Within r2SCAN meta-GGA, an H atom (neighbours In at 1.77 Å (which has 5 O), In at 1.90 Å (5 O); nearest O at 2.20 and 2.55 Å) at interstitial H (charge -1; as H on metal; nearest metals In at 1.8 Å, In at 1.9 Å, In at 2.8 Å, Ga at 3.1 Å and In at 3.5 Å) in amorphous multicomponent oxide with In, Ga and Zn cations in a mole ratio of 5:1:6 (remark: such values missed their lab check, which had only other elements; a learned potential made the glass; usually not the lowest form at this charge; includes a lasting rearrangement of the glass) is found to have a quadrupole coupling C_Q of ²H of 0.066 MHz and a field-gradient asymmetry η of 0.30.

Within r2SCAN meta-GGA, an H atom (neighbours In at 1.95 Å (which has 5 O), In at 2.07 Å (5 O); nearest O at 2.81 and 2.94 Å) at an O vacancy holding one H (charge -1; as H on metal; the missing O was bonded to 3 In; nearest metals In at 2.1 Å, In at 2.2 Å, In at 2.3 Å, Zn at 3.1 Å and Zn at 3.2 Å) in indium zinc oxide (amorphous, 1 In per 1 Zn) (remark: such values missed their lab check, which had only other elements; a learned potential made the glass; it may ionize in a larger cell; metals trap two of the electrons, and in HSE06 such forms are almost never as stable as charge +1) is found to have a quadrupole coupling C_Q of ²H of 0.050 MHz and a field-gradient asymmetry η of 0.07.

Within r2SCAN meta-GGA, an H atom (neighbours Ga at 1.55 Å (which has 3 O); nearest O at 2.74 and 2.81 Å) at an O vacancy holding one H (charge +1; as H on metal; the missing O was bonded to 1 In and 2 Ga; nearest metals Ga at 1.8 Å, Ga at 2.2 Å, In at 3.3 Å, In at 3.4 Å and Ga at 3.5 Å) in amorphous multicomponent oxide with In, Ga and Zn cations in a mole ratio of 1:2:1 (remark: such values missed their lab check, which had only other elements; a learned potential made the glass) is found to have a quadrupole coupling C_Q of ²H of 0.085 MHz and a field-gradient asymmetry η of 0.04.

An H atom (of a hydroxyl; nearest O at 0.983 and 1.82 Å; its O has Ga at 1.93 Å (which has 5 O), In at 2.21 Å (6 O), Ga at 2.34 Å (5 O)) at interstitial H (charge +1; as a hydroxyl; nearest metals Ga at 2.4 Å, In at 2.6 Å, Ga at 2.8 Å, Ga at 2.9 Å and In at 3.0 Å) in amorphous In-Ga oxide (In:Ga = 2:1) was studied in LAK on r²SCAN geometries (remark: such values missed their lab check, which had only other elements; a learned potential made the glass), where its quadrupole coupling C_Q of ²H equals 0.236 MHz and its field-gradient asymmetry η equals 0.09.

An H atom (neighbours In at 1.86 Å (which has 5 O); nearest O at 2.40 and 2.54 Å) at interstitial H (charge -1; as H on metal; nearest metals In at 1.9 Å, In at 2.5 Å, In at 2.5 Å, Zn at 2.5 Å and Ga at 2.7 Å) in amorphous multicomponent oxide with In, Ga and Zn cations in a mole ratio of 2:1:3 was studied in r2SCAN meta-GGA (remark: such values missed their lab check, which had only other elements; a learned potential made the glass; usually not the lowest form at this charge), where its quadrupole coupling C_Q of ²H equals 0.034 MHz and its field-gradient asymmetry η equals 0.29.

Within HSE06 on r²SCAN geometries, an H atom (of a hydroxyl; nearest O at 0.977 and 1.97 Å; its O has In at 2.24 Å (which has 6 O), In at 2.40 Å (6 O), In at 2.47 Å (6 O)) at interstitial H (charge +1; as a hydroxyl; nearest metals In at 2.4 Å, In at 2.6 Å, In at 2.6 Å, In at 2.8 Å and In at 2.9 Å) in indium gallium oxide (amorphous, 3 In per 1 Ga) (remark: such values missed their lab check, which had only other elements; a learned potential made the glass) is found to have a quadrupole coupling C_Q of ²H of 0.260 MHz and a field-gradient asymmetry η of 0.04.

An H atom (neighbours Zn at 1.74 Å (which has 3 O), In at 1.90 Å (5 O); nearest O at 2.46 and 2.48 Å) at an O vacancy with one H 3.8 Å away (charge -1; as H on metal; the missing O was bonded to 3 In and 1 Zn; the metals nearest to the vacant site are Zn at 1.8 Å, In at 1.8 Å, In at 2.2 Å, Zn at 2.9 Å and In at 3.2 Å) in indium zinc oxide (amorphous, 2 In per 1 Zn) was studied in HSE06 on r²SCAN geometries (remark: such values missed their lab check, which had only other elements; a learned potential made the glass; it may ionize in a larger cell; metals trap two of the electrons, and in HSE06 such forms are almost never as stable as charge +1), where its quadrupole coupling C_Q of ²H equals 0.055 MHz and its field-gradient asymmetry η equals 0.38.

Within LAK on r²SCAN geometries, an H atom (of a hydroxyl; nearest O at 0.993 and 1.82 Å; its O has In at 2.17 Å (which has 5 O), In at 2.37 Å (6 O), In at 2.55 Å (6 O)) at interstitial H (charge +1; as a hydroxyl; nearest metals In at 2.4 Å, Zn at 2.6 Å, In at 2.6 Å, In at 2.9 Å and Ga at 3.0 Å) in amorphous In-Ga-Zn oxide (In:Ga:Zn = 3:1:1) (remark: such values missed their lab check, which had only other elements; a learned potential made the glass) is found to have a quadrupole coupling C_Q of ²H of 0.211 MHz and a field-gradient asymmetry η of 0.13.

An H atom (neighbours Ga at 1.57 Å (which has 3 O), Zn at 1.82 Å (4 O); nearest O at 2.29 and 2.56 Å) at interstitial H (charge -1; as H on metal; nearest metals Ga at 1.6 Å, Zn at 1.8 Å, Ga at 2.9 Å, Ga at 3.2 Å and In at 3.4 Å) in amorphous multicomponent oxide with In, Ga and Zn cations in a mole ratio of 3:2:1 was studied in r2SCAN meta-GGA (remark: such values missed their lab check, which had only other elements; a learned potential made the glass; usually not the lowest form at this charge), where its quadrupole coupling C_Q of ²H equals 0.079 MHz and its field-gradient asymmetry η equals 0.30.

An H atom (neighbours Zn at 1.61 Å (which has 3 O), Ga at 1.90 Å (5 O); nearest O at 2.55 and 2.55 Å) at an O vacancy with one H 2.2 Å away (charge -1; as H on metal; the missing O was bonded to 1 In, 1 Ga and 1 Zn; the metals nearest to the vacant site are In at 1.6 Å, Ga at 1.7 Å, Zn at 2.5 Å, Zn at 2.7 Å and Ga at 3.7 Å) in InGaZnO4 in the amorphous phase was studied in LAK on r²SCAN geometries (remark: such values missed their lab check, which had only other elements; a learned potential made the glass; metals trap two of the electrons, and in HSE06 such forms are almost never as stable as charge +1), where its quadrupole coupling C_Q of ²H equals 0.063 MHz and its field-gradient asymmetry η equals 0.32.

Within LAK on r²SCAN geometries, an H atom (of a hydroxyl; nearest O at 0.976 and 2.05 Å; its O has Ga at 1.92 Å (which has 4 O), In at 2.13 Å (6 O)) at interstitial H (charge +1; as a hydroxyl; nearest metals Ga at 2.5 Å, In at 2.6 Å, Ga at 2.7 Å, Ga at 2.8 Å and In at 3.2 Å) in amorphous In-Ga oxide (In:Ga = 1:2) (remark: such values missed their lab check, which had only other elements; a learned potential made the glass) is found to have a quadrupole coupling C_Q of ²H of 0.260 MHz and a field-gradient asymmetry η of 0.08.

Within LAK on r²SCAN geometries, an H atom (of a hydroxyl; nearest O at 0.972 and 1.85 Å; its O has Zn at 1.87 Å (which has 4 O), Zn at 1.93 Å (4 O)) at interstitial H (charge +1; as a hydroxyl; nearest metals Zn at 2.4 Å, Zn at 2.5 Å, Ga at 2.6 Å, Zn at 2.7 Å and Ga at 3.4 Å) in gallium zinc oxide (amorphous, 1 Ga per 2 Zn) (remark: such values missed their lab check, which had only other elements; a learned potential made the glass; includes a lasting rearrangement of the glass) is found to have a quadrupole coupling C_Q of ²H of 0.266 MHz and a field-gradient asymmetry η of 0.06.

Within HSE06 on r²SCAN geometries, an H atom (neighbours In at 1.90 Å (which has 4 O), In at 1.94 Å (4 O); nearest O at 2.52 and 2.60 Å) at an O vacancy holding two H (charge 0; as two H on metals; the missing O was bonded to 3 In and 1 Ga; nearest metals In at 1.9 Å, In at 2.1 Å, Ga at 2.4 Å, In at 2.5 Å and In at 3.9 Å) in amorphous In-Ga oxide (In:Ga = 1:1) (remark: such values missed their lab check, which had only other elements; a learned potential made the glass) is found to have a quadrupole coupling C_Q of ²H of 0.049 MHz and a field-gradient asymmetry η of 0.27.

Within LAK on r²SCAN geometries, an H atom (of a hydroxyl; nearest O at 1.005 and 1.60 Å; its O has Ga at 1.86 Å (which has 3 O), Zn at 2.05 Å (4 O)) at an O vacancy holding two H (charge +2; as one H on metal and a hydroxyl; the missing O was bonded to 2 Ga and 2 Zn; nearest metals Ga at 1.7 Å, Ga at 2.3 Å, Zn at 2.4 Å, Zn at 2.5 Å and Ga at 3.5 Å) in amorphous Ga-Zn oxide (Ga:Zn = 2:1) (remark: such values missed their lab check, which had only other elements; a learned potential made the glass) is found to have a quadrupole coupling C_Q of ²H of 0.176 MHz and a field-gradient asymmetry η of 0.12.

Within r2SCAN meta-GGA, an H atom (of a hydroxyl; nearest O at 0.971 and 2.60 Å; its O has Ga at 1.93 Å (which has 4 O), Zn at 2.09 Å (4 O)) at interstitial H (charge +1; as a hydroxyl; nearest metals Ga at 2.5 Å, Zn at 2.6 Å, In at 3.0 Å, Zn at 3.0 Å and Zn at 3.1 Å) in amorphous multicomponent oxide with In, Ga and Zn cations in a mole ratio of 1:3:6 (remark: such values missed their lab check, which had only other elements; a learned potential made the glass) is found to have a quadrupole coupling C_Q of ²H of 0.288 MHz and a field-gradient asymmetry η of 0.04.

Within HSE06 on r²SCAN geometries, an H atom (of a hydroxyl; nearest O at 1.019 and 1.56 Å; its O has Zn at 2.06 Å (which has 4 O), In at 2.16 Å (5 O), In at 2.30 Å (6 O)) at interstitial H (charge +1; as a hydroxyl; nearest metals Zn at 2.3 Å, Zn at 2.4 Å, In at 2.6 Å, In at 2.8 Å and In at 2.9 Å) in amorphous In-Zn oxide (In:Zn = 1:3) (remark: such values missed their lab check, which had only other elements; a learned potential made the glass) is found to have a quadrupole coupling C_Q of ²H of 0.151 MHz and a field-gradient asymmetry η of 0.08.

Within r2SCAN meta-GGA, an H atom (neighbours Ga at 1.62 Å (which has 3 O), Ga at 1.79 Å (4 O); nearest O at 2.54 and 2.55 Å) at an O vacancy holding one H (charge -1; as H on metal; the missing O was bonded to 3 Ga; nearest metals Ga at 1.8 Å, Ga at 1.8 Å, Ga at 2.5 Å, Ga at 3.4 Å and Ga at 3.7 Å) in gallium zinc oxide (amorphous, 5 Ga per 1 Zn) (remark: such values missed their lab check, which had only other elements; a learned potential made the glass; metals trap two of the electrons) is found to have a quadrupole coupling C_Q of ²H of 0.083 MHz and a field-gradient asymmetry η of 0.15.

An H atom (neighbours Zn at 1.63 Å (which has 3 O), Ga at 1.85 Å (4 O); nearest O at 2.50 and 2.60 Å) at an O vacancy with one H 3.8 Å away (charge -1; as H on metal; the missing O was bonded to 1 In, 1 Ga and 2 Zn; the metals nearest to the vacant site are Zn at 1.6 Å, In at 1.6 Å, Zn at 2.1 Å, Zn at 2.4 Å and Ga at 2.9 Å) in amorphous In-Ga-Zn oxide (In:Ga:Zn = 1:1:4) was studied in r2SCAN meta-GGA (remark: such values missed their lab check, which had only other elements; a learned potential made the glass; it may ionize in a larger cell; metals trap two of the electrons, and in HSE06 such forms are almost never as stable as charge +1), where its quadrupole coupling C_Q of ²H equals 0.050 MHz and its field-gradient asymmetry η equals 0.65.

An H atom (of a hydroxyl; nearest O at 0.963 and 2.44 Å; its O has Ga at 1.91 Å (which has 3 O), Ga at 2.00 Å (5 O)) at interstitial H (charge -1; as a hydroxyl; nearest metals Ga at 2.5 Å, Ga at 2.6 Å, Ga at 3.1 Å, Ga at 3.1 Å and Ga at 3.2 Å) in Ga2O3 in the amorphous phase was studied in LAK on r²SCAN geometries (remark: such values missed their lab check, which had only other elements; a learned potential made the glass; metals trap two of the electrons; includes a lasting rearrangement of the glass), where its quadrupole coupling C_Q of ²H equals 0.307 MHz and its field-gradient asymmetry η equals 0.04.